{"compound": "metathesis reaction PtCl2(CO)2(g) + SiH3N(CH3)2(g) → Pt(N(CH3)2)Cl(CO)2(g) + SiH3Cl(g)", "method": "ωB97X-D3(BJ)", "d(Pt-Cl) for the reacting bond of reactant 1 [Å]": 2.28, "Mayer's bond order for the reacting platinum-chlorine bond in the first-listed reactant": 0.81, "Hirshfeld partial charge on the Pt atom of the first reactant [e]": 0.33, "reacting Si-N bond distance in reactant 2 [Å]": 1.72, "Mayer bond order of the second reactant's reacting silicon–nitrogen bond": 1.11, "Hirshfeld atomic charge q(Si) in the second reactant [e]": 0.34}
{"compound": "the reaction W(N(CH3)2)2* → W(N(CH3)2)* + N(CH3)2* on W(110)", "method": "r2SCAN+rVV10//rev-vdW-DF2", "remark": "this method puts whole depositions too far uphill", "reaction energy relative to isolated adsorbed species, without coadsorbate interactions [eV]": 0.93}
{"compound": "LaF3(0001)", "system": "reaction La* + 3 F* + HNMe2(g) → La vacancy + LaF2(NMe2)(g) + HF(g) at a top La atom (originally bonded to 9 F), 1.33 nm² cell", "method": "r2SCAN+rVV10", "remark": "this method missed its lab check on which materials etch", "total reaction energy per atom removed [eV]": 7.80}
{"compound": "dissociative attachment process e + GeH(NH2)2 → H⁻ + Ge(NH2)2 in the gas phase", "method": "PBE0-D3(BJ)//ωB97X-D3(BJ)", "remark": "not checked against measurements", "thermochemical threshold at 0 K [eV]": 0.62}
{"compound": "gaseous HfF3(NH2)⁻", "system": "doublet, anion of: amidotrifluorohafnium", "method": "ωB97X-D3(BJ)", "net Hirshfeld charge on the Hf atom [e]": 0.37, "Hirshfeld partial charge on each fluorine atom [e]": -0.36, "Hirshfeld charge of the amido ligand [e]": -0.29, "Hirshfeld spin on Hf": 0.92, "lowest Hirshfeld spin population among the fluorine atoms": 0.01, "maximum Hirshfeld net spin (α − β) at any one fluorine centre": 0.02}
{"compound": "silicon (100) (clean p(2×2) buckled-dimer starting surface, added chlorine coverage 10.2 nm⁻²)", "system": "one impact of a neutral 25 eV Ar atom, incident along the normal, on a line that passes 1.95 Å from Cl 1.1 Å below the top and 1.75 Å from Si 4.3 Å below the top, slab at 0 K, at the moment of the greatest force on the projectile", "method": "RPBE on r2SCAN geometries", "remark": "not checked against measurements; one trajectory, not a mean", "potential energy referenced to the undisturbed surface and a distant projectile [eV]": 14.35}
{"compound": "amorphous ternary oxide containing indium and zinc in a mole ratio of 1 to 3", "system": "O atom (neighbours Zn at 1.86 Å (which has 4 O), Zn at 1.91 Å (4 O), Zn at 1.98 Å (4 O); 3.08 Å from the defect) at an O vacancy holding one H (charge +1; as H on metal; the missing O was bonded to 1 In and 3 Zn; nearest metals Zn at 1.9 Å, In at 2.1 Å, Zn at 2.3 Å, Zn at 2.8 Å and Zn at 3.2 Å)", "method": "DFT (r2SCAN)", "remark": "not checked against measurements; a learned potential made the glass; without the cell's charged background, about 0.2 eV higher per unit of positive charge; with the core hole its sign may differ", "O 1s binding energy shift without final-state effects, relative to the O average in the defect-free film [eV]": -0.40, "initial-state O 1s core-level binding energy shift relative to the same atom in the defect-free structure [eV]": -0.51}
{"compound": "clean monoclinic ZrO2(-111) slab", "system": "O atom (bonded to H and C, and to Zr of the surface; donating an H bond to O) of intact adsorbed EtOH, coverage = 0.75/nm2", "method": "r2SCAN ΔSCF on r2SCAN+rVV10 geometries", "remark": "its lab check passed, but had no case like this", "O 1s core-level binding energy (CLBE, from the surface's pre-adsorption vacuum level, aligned to one measured peak) [eV]": 537.70, "O 1s binding energy shift relative to the substrate peak [eV]": 2.55, "initial-state contribution to the O 1s core-level shift relative to the substrate peak [eV]": 1.19, "final-state term of ΔE_B(O 1s) relative to the substrate peak [eV]": 1.36}
{"compound": "aqueous conversion of [Ba(OH)(H2O)7]⁺ (distorted dodecahedral, singlet) to [Ba(OH)(H2O)6]⁺ (capped octahedral, singlet)", "system": "liquid water as the balancing species", "method": "ωB97M-V/SMD//B3LYP-D4 with no outer waters", "remark": "not checked against measurements", "change in standard Gibbs free energy at 25 °C [kJ mol⁻¹]": 2.4}
{"compound": "non-crystalline HfO2 with 6.7 surface OH groups per square nanometer", "system": "reaction O-[C5H13O2Si]* + Hf(NMe2)4 → O-Hf(NMe2)3* + [C5H13O2Si]NMe2* (Hf(NMe2)4 = tetrakis(dimethylamido)hafnium) at a full inhibitor layer of trimethoxy(propyl)silane (bound by Si(nPr)(OMe)3 + H* → SiC5H13O2* + CH4O; 2.5 per nm²), less one molecule per cell,, supercell area 1.19 nm², p_gas = 10 Pa", "method": "transition-state theory on r2SCAN+rVV10", "remark": "not checked against measurements; a by-product's leaving isn't counted; from a constrained structure, not a true saddle; one patch of a glass that a learned potential made; other bonds change too; the product can fall back, so it assumes a further step that takes 1 s; the true top may be higher; with estimated vibrations", "log10 of the site-normalised net rate (s⁻¹) at 150 °C, parallel reactions not considered": -20.7, "log10 of the site-normalised net rate (s⁻¹) at 250 °C, parallel reactions not considered": -20.7, "log10 of the site-normalised net rate (s⁻¹) at 350 °C, parallel reactions not considered": -20.7}
{"compound": "Gd-substituted wurtzite Al0.83Sc0.17N (8.33% cation-site substitution)", "system": "cell relaxed to zero stress, single Al36Sc8Gd4N48 SQS, lowest-energy polarization inversion path found with no imposed uniformity, 48 f.u.", "method": "HSE06 on r2SCAN+rVV10 geometries", "remark": "not checked against measurements", "transition-state energy for polarization switching, relative to the initial polar state [meV per formula unit]": 59.1}
{"compound": "SiO2", "space_group": "P3121, No. 152", "system": "α-quartz phase, under uniaxial compressive stress along [10-10]", "method": "DFT (r2SCAN)", "lateral strain in the [-12-10] direction at 12% axial compression [%]": 2.0, "lateral strain in the [-12-10] direction at 14% axial compression [%]": 2.4, "lateral strain in the [-12-10] direction at 16% axial compression [%]": 2.8, "lateral strain in the [-12-10] direction at 18% axial compression [%]": 3.2, "lateral strain in the [-12-10] direction at 20% axial compression [%]": 3.6, "lateral strain in the [-12-10] direction at 22% axial compression [%]": 4.2}
{"compound": "AlCl2I adsorbed on Al/Sc-terminated Al3Sc(111)", "method": "rev-vdW-DF2", "remark": "some starts fell apart, so it may be short-lived", "nearest-neighbor distance from adsorbate Al to surface Al [Å]": 2.60, "smallest bond length between Al of the adsorbate and Sc of the surface [Å]": 3.10, "smallest bond length between Cl of the adsorbate and Sc of the surface [Å]": 2.65, "smallest bond length between I of the adsorbate and Sc of the surface [Å]": 3.07, "smallest bond length between I of the adsorbate and Al of the surface [Å]": 3.21, "longest Al-Cl bond length in the adsorbate [Å]": 2.24}
{"compound": "O-site N dopant in amorphous InGaZnO (In/Ga/Zn = 3/2/1)", "system": "replacing O that had bonds to Ga (1.91 Å), In (2.17 and 2.21 Å) and Zn (2.24 Å), n-type limit (E_F at CBM), ½N2 and ½O2 reservoirs", "method": "hybrid DFT (HSE06)", "remark": "a learned potential made the glass; not checked against measurements, and a related check on crystals missed; a single hole may be bound too weakly; one site in one model", "formation energy of the defect in the 0 charge state [eV]": 4.70}
{"compound": "Si dangling bond with two Si and one O back bonds near the Si(001)/Al2O3 interface", "system": "0.6 Å into the Si from interface 1, the upper (001) face of Si against Al2O3, total charge 0, reaction: Si• + H2O → Si-OH + H", "method": "r2SCAN+rVV10", "remark": "one path at one site in one model; the released atom ends up bonded, not free; an end point may not be fully relaxed; the path dips below its start; not checked against measurements", "reaction energy (negative = exothermic) [eV]": -0.49}
{"compound": "aqueous Al-O scission with OH⁻ as the etching species (AlF2(H2O)-OAl(OH)2(H2O) cluster for Al2O3)", "system": "hydrolysis reaction, 3 additional explicit waters, etchant concentration 1 mol/L", "method": "r2SCAN-D4/SMD//B3LYP-D4", "remark": "this method missed its lab check; includes the metal's uptake of water; the metal may hold too few waters; forms with a further bridge, which can be much lower, were left out", "ΔG(separated reactants → reactant complex) at 25 °C [kJ mol⁻¹]": -65.6, "Gibbs energy of activation Δ‡G from separated reactants (aluminum–oxygen bond cleavage, T = 25 °C) [kJ mol⁻¹]": -45.3, "Gibbs free energy of the product complex relative to the separated reactants at 25 °C [kJ mol⁻¹]": -63.9}